First-principles data

harmonic transition-state theory on optB88-vdW//rev-vdW-DF2 run on H loss from SiHI2* to give SiI2* and H* on the Si-terminated (110) facet of Mo3Si already carrying 14.8 F adatoms per nm², simulation cell of 1.35 nm² in the surface plane (remark: the same calculation in rev-vdW-DF2 missed its lab check on clean surfaces' barriers; the surface itself rearranges; the layer rearranges into a lower form than its reference; the layer has a lower arrangement that the search missed; the layer rearranges into a higher form than its reference, and a lower one may exist; may include a further rebuilding of the surface) finished: log10 k_b (s⁻¹ per site, unit coverages) at 300 °C = 4.7
harmonic transition-state theory on r²SCAN+rVV10//rev-vdW-DF2 run on the reaction Ru(EtCp)(dmpd)* → Ru(cyclo[C(CH2CH3)CCHCHCH])(dmpd)* + H* on Ru(10-15), dmpd: 2,4-dimethylpentadienyl (remark: the same calculation in rev-vdW-DF2 missed its lab check on barriers; an adsorbate's ring lies on the surface, and has nearly left its metal; the barrier may be far too high, as the path may not begin at the reactant's lowest pose; no saddle, as the path falls straight to the products) finished: log10 k_b (s⁻¹ per site, unit coverages) at 300 °C = -5.7
harmonic transition-state theory on r²SCAN+rVV10//rev-vdW-DF2 run on reaction Mo(CH2CHCH2)Cp(CO)2* + H* → Mo(CH2CHCH2)(CO)2* + CpH* on Mo(321) (remark: the same calculation in rev-vdW-DF2 missed its lab check on barriers; the barrier may be far too high, as the path may not begin at the reactant's lowest pose; only an estimate, as no saddle converged) finished: log10 k_b (s⁻¹ per site, unit coverages) at 300 °C = -2.5
harmonic transition-state theory on optB88-vdW//rev-vdW-DF2 run on Ir(CH2CCH2)(CO)3* → Ir(CO)3* + CH2CCH2* on CH3C-precovered Ir(111) (6.2 CH3C/nm²), simulation cell of 1.61 nm² in the surface plane (remark: the same calculation in rev-vdW-DF2 missed its lab check on clean surfaces' barriers) finished: log10 k_b (s⁻¹ per site, unit coverages) at 300 °C = 4.8
harmonic transition-state theory on r²SCAN+rVV10//rev-vdW-DF2 run on the reaction RhCp(CO)2* + O* → Rh(CO)2* + cyclo[CH(O)CHCHCHCH]* on Rh(111) (remark: the same calculation in rev-vdW-DF2 missed its lab check on barriers; a ligand is bound by another atom than usual; only an estimate, as no saddle converged; the slab's lower magnetic state isn't used) finished: log10 k_b (s⁻¹ per site, unit coverages) at 300 °C = -1.8
harmonic transition-state theory on r²SCAN+rVV10//rev-vdW-DF2 run on the reaction Si3H8* + I* → SiH3SiH2SiH2* + HI* on Si-terminated Mo5Si3(110) (remark: the same calculation in rev-vdW-DF2 missed its lab check on barriers; a bond is so stretched that an adsorbate may be little more than its pieces; only an estimate, as no saddle converged; a reactant or product has no intact minimum) finished: log10 k_b (s⁻¹ per site, unit coverages) at 300 °C = 10.0
harmonic transition-state theory on optB88-vdW//rev-vdW-DF2 run on Co(CO)3(NO)(ads) → Co(CO)2(NO)(ads) + CO(ads) on mixed-terminated (Co/Si) CoSi2(110) (remark: the same calculation in rev-vdW-DF2 missed its lab check on barriers; the barrier may be far too high, as the path may not begin at the reactant's lowest pose; it probably has a faster way to split; the saddle is mainly another motion than the bond's breaking) finished: log10 k_b (s⁻¹ per site, unit coverages) at 300 °C = 1.5, log10 of the reaction probability per gas-surface collision at 300 °C = 0.0